Calculated properties

Task: estimate the RPBE//r²SCAN+rVV10 result for the reaction Si-H* + Si(OEt)4 → Si-Si(OEt)3* + EtOH (ligand exchange on a hydrogen-ended surface) on H-covered Si(100)-(2×1) at 1 ML (one H per dimer atom) (1.18 nm² surface cell) (remark: not checked against measurements; crowded by its periodic images; the saddle covers only part of the step).
Answer: ΔE‡ (from the adsorbed state) 2.35 eV, relative energy of the transition state (zero = separated reactants) 2.73 eV, backward barrier from the adsorbed products 1.16 eV and effective energy barrier including the desorption step (largest climb from any state to any later state) 2.73 eV

Q: What does HSE06 give for a zinc atom occupying a silicon lattice site in alpha-trisilicon tetranitride (at the 6c position, 4 × N at ⟨d⟩ = 1.73 Å) (remark: this charge state isn't settled)?
A: The nearest-neighbour Zn–N distance, charge state -4 is 1.91 angstrom and the off-centre displacement of the Zn atom at charge -4 is 0.05 angstrom.

Q: What does harmonic transition-state theory on r²SCAN+rVV10//rev-vdW-DF2 give for the reaction Si(CH3)2(N(C(CH3)(NCH3))(CH3))* → Si(CH3)(N(C(CH3)(NCH3))(CH3))* + CH3* on Cu(111) (remark: the same calculation in rev-vdW-DF2 missed its lab check on barriers)?
A: The log10 kf(200 °C) in s⁻¹ is -1.2, the log10 kf(300 °C) in s⁻¹ is 1.2, the log10 kf(400 °C) in s⁻¹ is 3.0 and the log10 kb (s⁻¹ per site, unit coverages) at 300 °C is 7.2.

Task: estimate the ωB97M(2)//PBE0-D3(BJ) result for the gas-phase reaction VMe4 → VMe3 + Me.
Answer: ΔH_diss(298 K) of the bond 232.3 kJ mol⁻¹

Q: What does transition-state theory on r²SCAN+rVV10 give for the reaction O-H* + SiH3(NSi2H6) → O-SiH3* + disilazane (first ligand exchange) on α-cristobalite SiO₂(101) with 4.9 Q3 silanols (single Si-OH) per nm² (1.63 nm² surface cell) (remark: this method missed its lab check on barriers)?
A: The decadic logarithm of the rate per available site in 1/s, from the gas phase over the barrier, at 1 Torr and 100 °C is -5.0, the decadic logarithm of the rate per available site in 1/s, from the gas phase over the barrier, at 1 Torr and 200 °C is -4.0, the decadic logarithm of the rate per available site in 1/s, from the gas phase over the barrier, at 1 Torr and 300 °C is -3.4, the decadic logarithm of the rate per available site in 1/s, from the gas phase over the barrier, at 1 Torr and 400 °C is -2.9, the common logarithm of the rate constant in s⁻¹ for the adsorbed reactant to cross the barrier at 100 °C is 0.5 and the common logarithm of the rate constant in s⁻¹ for the adsorbed reactant to cross the barrier at 200 °C is 2.7.

Q: What does r2SCAN give for near-interface V_N in a SiO₂/Si₃N₄ stack (3-coordinated site (all Si) in amorphous Si₃N₄, 6.2 Å away from interface 2) (remark: one site in one model; one charge is only metastable; the glass itself may hold the carrier; a nearby site is lower; a lower state of another sort isn't counted; the same calculation in HSE06 missed its lab check)?
A: The +2/+1 CTL referenced to the VBM of amorphous Si₃N₄ is -0.21 eV.

Task: estimate the PBEsol ΔSCF on r²SCAN+rVV10 geometries result for a Cl atom (bonded to Al and 2 Ni of the surface) of reacted MoOCl4 (split into Cl3MoO (on Al and Ni) and Cl (on Al and Ni)) on clean NiAl(110) (adsorbate coverage of 1.08 per nm²) (remark: not checked against measurements; other products may be lower).
Answer: ΔBE(Cl 2p3/2) vs. Cl bonded to Mo in MoOCl₄(g) (adsorbate-free surface work function Φ added) -2.00 eV

Task: estimate the PBEsol + Boltzmann transport result for LiRhGa2 (Fm-3m) (remark: the same calculation in r2SCAN missed its lab check).
Answer: ρph(295 K) 16.1 μΩ cm, ρph(373 K) 20.5 μΩ cm and ρph(673 K) 37.4 μΩ cm

Task: estimate the ωB97X-D3(BJ) result for the homogeneous gas reaction in which SiH₂I₂ and Al(CH₃)₃ swap ligands to yield SiH₂ICH₃ and Al(CH₃)₂I.
Answer: length of the newly formed Al–I bond in the second product 2.47 angstrom, Mayer bond order of the new Al-I bond in the second product 1.13 and net charge on Al in the second product from Hirshfeld population analysis 0.53 e

Task: estimate the r²SCAN molecular dynamics result for a recoil event initiated on the arsenic sublattice of gallium monoarsenide (F4̄3m) (PKA coordinated by 4 Ga, 144-atom supercell, 0 K, recoil direction [1 0.08 0.09], 55° from the direction to a bonded neighbor, impact parameter 1.5 Å with the Ga atom 4.5 Å ahead, single trajectory, PKA energy 14.3 eV).
Answer: potential energy increase ΔU with respect to the ideal lattice after 6.74 fs 0.89 eV, potential energy increase ΔU with respect to the ideal lattice after 8.66 fs 1.40 eV, potential energy increase ΔU with respect to the ideal lattice after 12.61 fs 2.60 eV, potential energy increase ΔU with respect to the ideal lattice after 18.97 fs 4.31 eV, potential energy increase ΔU with respect to the ideal lattice after 28.45 fs 5.54 eV and potential energy increase ΔU with respect to the ideal lattice after 41.79 fs 6.70 eV

Task: estimate the HSE06-D3//r²SCAN+rVV10 result for SiHMe3 adsorbed on bare InP(110) (coverage 0.68 × 10¹⁴ cm⁻², molecular state) (remark: the same calculation in r2SCAN+rVV10 missed its lab check).
Answer: adsorption energy (negative if bound) -0.83 eV

Q: What does scalar-relativistic r²SCAN give for an isolated pair of neutral V and Sr atoms (lowest electronic state found, classical scattering by the repulsive part of the potential, V striking Sr at rest, by laboratory energy) (remark: not checked against measurements)?
A: The nuclear stopping cross section at 158 eV is 296 eV Å², the nuclear stopping cross section at 474 eV is 544 eV Å², the nuclear stopping cross section at 1581 eV is 957 eV Å² and the nuclear stopping cross section at 4744 eV is 1410 eV Å².

Task: estimate the r²SCAN on HSE06 geometries result for a vacant gallium site in 3C-gallium monophosphide (charge -1, spin 1, about C3v symmetry, nucleus: P with 4 Ga at 2.36 to 2.37 Å, 3.91 Å from the atom with the most spin, mean of 3 alike).
Answer: local spin population from Voronoi analysis 0.030 electrons

Task: estimate the scalar-relativistic r²SCAN result for the isolated neutral Ca–Zr diatomic system (best candidate found for the electronic ground state).
Answer: energy gap between the two lowest electronic configurations found at 0.6 Å 0.56 eV, energy gap between the two lowest electronic configurations found at 0.7 Å 0.87 eV, energy gap between the two lowest electronic configurations found at 0.8 Å 0.11 eV, energy gap between the two lowest electronic configurations found at 1 Å 0.18 eV, energy gap between the two lowest electronic configurations found at 1.1 Å 0.25 eV and energy gap between the two lowest electronic configurations found at 1.2 Å 0.89 eV

Q: What does r2SCAN give for an O atom (of a hydroxyl; neighbours Ga at 1.99 Å (which has 5 O), In at 2.23 Å (6 O); H at 0.992 Å; 0.99 Å from the defect) at interstitial H (charge -1; as a hydroxyl; nearest metals Ga at 2.5 Å, In at 2.6 Å, In at 2.7 Å, Ga at 2.8 Å and In at 3.1 Å) in amorphous 4:1:1 indium-gallium-zinc oxide (remark: such values missed their lab check; a learned potential made the glass; metals trap two of the electrons, and in HSE06 such forms are almost never as stable as charge +1; includes a lasting rearrangement of the glass)?
A: The ¹⁷O quadrupole coupling constant (C_Q) is -5.00 MHz and the EFG tensor asymmetry is 0.56.

Task: estimate the LAK on r²SCAN geometries result for an In atom (neighbours O at 2.04, 2.06, 2.13, 2.20 and 2.23 Å; nearest metal Ga at 2.86 Å; 3.81 Å from the defect) at an O vacancy (charge +1; the missing O was bonded to 2 In and 2 Ga; nearest metals Ga at 1.9 Å, In at 2.1 Å, Ga at 2.5 Å, In at 2.6 Å and Ga at 3.4 Å) in low-density amorphous InGaZnO₄ (5.53 g/cm³) (remark: not checked against measurements; a learned potential made the glass; the isotropic part lacks core polarization; this form is never the stable one in HSE06).
Answer: ¹¹⁵In hyperfine tensor average (Axx + Ayy + Azz)/3 39.8 MHz, principal ¹¹⁵In hyperfine coupling constant of least magnitude 39.0 MHz, intermediate-magnitude principal value of the ¹¹⁵In hyperfine tensor 39.2 MHz and A_max(¹¹⁵In) (hyperfine principal value of largest magnitude) 41.2 MHz

Q: What does ωB97M-V/C-PCM//B3LYP-D4 give for the aqueous oxidation of the Si-Si bond of SiH-Si under the dimer of a nine-atom cage cut from Si(100) and capped with H (a cluster model of silicon) by HO2⁻ (3 further explicit waters, etchant at 1 mol/L, multistep oxidation) (remark: this method missed its lab check)?
A: The activation free energy at 25 °C (largest rise from the reactants or any earlier minimum) is 40.6 kJ mol⁻¹ and the base-10 logarithm of the per-bond Eyring rate in s⁻¹ at 25 °C and an etchant concentration of 1 mol L⁻¹ is 5.7.

Q: What does transition-state theory on optB88-vdW//r²SCAN+rVV10 give for tricarbonyl(trimethylenemethane)ruthenium adsorbed on a full inhibitor layer of (dimethylamino)trimethylsilane (bound by SiMe3(NMe2) + H* → SiC3H9* + C2H7N; 2.7 per nm²) on OH-terminated a-WO₃ (4.1 OH/nm²) as a model for tungsten native oxide (1.46 nm² supercell) (remark: not checked against measurements; one patch of a glass that a learned potential made; with estimated vibrations)?
A: The log10 of the rate coefficient for molecular desorption in s⁻¹ at 150 °C is 11.4 and the log10 of the rate coefficient for molecular desorption in s⁻¹ at 250 °C is 12.6.

Task: estimate the HSE06 on r²SCAN geometries result for an O atom (bonded to 3 In and 1 Zn; 3.94 Å from the defect) at an O vacancy (charge +2; the missing O was bonded to 4 In; nearest metals In at 1.8 Å, In at 2.2 Å, In at 2.2 Å, In at 2.8 Å and In at 3.6 Å) in amorphous 5:1:6 indium-gallium-zinc oxide (remark: such values missed their lab check; a learned potential made the glass; includes a lasting rearrangement of the glass; the sign means little, as η is near 1).
Answer: ¹⁷O quadrupole coupling constant (C_Q) 1.23 MHz

Task: estimate the LAK on r²SCAN geometries result for an O atom (bonded to 1 Ga and 3 Zn; 2.78 Å from the defect) at an O vacancy holding two H (charge +2; as one H on metal and a hydroxyl; the missing O was bonded to 2 Ga and 1 Zn; nearest metals Ga at 1.7 Å, Ga at 2.1 Å, Zn at 2.2 Å, Zn at 3.3 Å and Zn at 3.5 Å) in amorphous GaZnO_x (Ga/Zn = 1/1) (remark: such values missed their lab check; a learned potential made the glass).
Answer: ¹⁷O quadrupole coupling constant (C_Q) -2.33 MHz

Q: What does PBEsol (partly with r²SCAN force constants) + T-matrix and Boltzmann transport give for an arsenic atom occupying a gallium lattice site in wurtzite gallium mononitride (P6₃mc) (defects of charge +2 at 1×10²⁰ cm⁻³, no scattering by free electrons or holes, mean over crystal directions) (remark: the same calculation in r2SCAN missed its lab check on dopants that give free carriers)?
A: The lattice thermal conductivity at 300 K with defect scattering from the mass difference only is 222 W/(m·K).

Task: estimate the HSE06 result for Ga substitutional at the Sn site of freestanding single-layer 1T-SnSe₂ (remark: such sites, shapes and spins missed their lab check).
Answer: overall spin moment when the charge is +2 1 Bohr magnetons, nearest-neighbour Ga–Se distance in charge state +2 2.40 angstrom, Bader charge on Ga (q = +2) 1.11 e, overall spin moment when the charge is +1 0.0 Bohr magnetons, nearest-neighbour Ga–Se distance in charge state +1 2.40 angstrom and Bader charge on Ga (q = +1) 1.11 e

Q: What does RPBE//rev-vdW-DF2 give for the reaction Mo(C₆H₆)₂(g) + 2 SiH₂I₂(g) → MoSi₂(s) + 2 C₆H₆(g) + 4 HI(g) (remark: this method missed its lab check, putting depositions too far uphill)?
A: The electronic contribution to the reaction energy is -0.80 eV, the Gibbs free energy of reaction at 200 °C and 1 bar partial pressure of each gas is -2.76 eV, the Gibbs free energy of reaction at 300 °C and 1 bar partial pressure of each gas is -3.13 eV and the Gibbs free energy of reaction at 400 °C and 1 bar partial pressure of each gas is -3.51 eV.

Task: estimate the r²SCAN+rVV10 result for the band of the O-H stretch of hydrogen-bonded OH bonded to two Al and Hf (2 modes per cell) at the reacting site after the step O-H* + Hf(MeCp)2Me(OMe) → O-Hf(MeCp)2(OMe)* + CH4 on hydroxylated α-Al2O3(0001), with 15.3 bridging OH per nm² (1.4 nm² cell) (remark: such values missed their lab check in r2SCAN+rVV10; the product may have lower forms).
Answer: harmonic vibrational frequency of the band's lowest mode 3448 1/cm and harmonic wave number of the uppermost mode in the band 3463 1/cm